Simulation summary

## niobium mononitride (space group Fm-3m, #225)
r2SCAN+rVV10 results
binding energy per atom relative to free atoms: 6.97 eV per atom
measured: cohesive energy = 7.405 eV per atom (NaCl type)

## C14 HfAl<sub>2</sub>
r2SCAN+rVV10 results
binding energy per atom relative to free atoms: 5.24 eV per atom

## Ni3Sn-type lanthanum trialuminide
r2SCAN meta-GGA results
binding energy per atom relative to free atoms: 4.17 eV per atom

## europium oxysulfate (space group C2/c, #15)
r2SCAN+rVV10 results
binding energy per atom relative to free atoms: 5.42 eV per atom

## Heusler Ru<sub>2</sub>MnGa
r2SCAN+rVV10 results
binding energy per atom relative to free atoms: 5.32 eV per atom

## KNbO3 (space group Pm-3m)
r2SCAN meta-GGA results
binding energy per atom relative to free atoms: 5.93 eV per atom

## aluminum trichloride (space group C2/m, #12), geometry optimized at the r²SCAN+rVV10 level
diffusion Monte Carlo results
binding energy per atom relative to free atoms: 3.72 eV per atom
measured: cohesive energy = 3.59 eV per atom (heats of formation)

## indium(I) iodide (space group Cmcm, #63)
r2SCAN+rVV10 results
binding energy per atom relative to free atoms: 2.57 eV per atom
measured: cohesive energy = 2.35 eV per atom

## manganese(II) orthosilicate (space group Pnma, #62)
r2SCAN meta-GGA results
binding energy per atom relative to free atoms: 5.63 eV per atom

## RbBa2P5O15 (space group Pc)
r2SCAN meta-GGA results
binding energy per atom relative to free atoms: 5.47 eV per atom

## beta-disodium disulfide (space group P6<sub>3</sub>/mmc, #194), single point on the r2SCAN geometry
diffusion Monte Carlo results
binding energy per atom relative to free atoms: 3.07 eV per atom

## EuVO4 (space group I41/amd)
r2SCAN meta-GGA results
binding energy per atom relative to free atoms: 6.01 eV per atom

## SrHfO3 (space group Pnma)
r2SCAN meta-GGA results
binding energy per atom relative to free atoms: 6.99 eV per atom

## tetratitanium heptoxide (space group P-1, #2)
r2SCAN meta-GGA results
binding energy per atom relative to free atoms: 6.76 eV per atom
measured: cohesive energy = 6.5843 eV per atom (triclinic, 0 K)

## Re<sub>2</sub>C (space group P6<sub>3</sub>/mmc, #194)
r2SCAN meta-GGA results
binding energy per atom relative to free atoms: 7.55 eV per atom

## cubic magnesium stannide
r2SCAN meta-GGA results
binding energy per atom relative to free atoms: 2.47 eV per atom